LaNiGa2 (Cmcm), (131) surface
functional: RPBE
N adsorption energy (RPBE): -0.78 eV